Simulation summary

MnFe4Pd4Ni (space group P4mm) | DFT (PBEsol) (remark: doubtful) | refractive index at a wavelength of 589 nm 2.732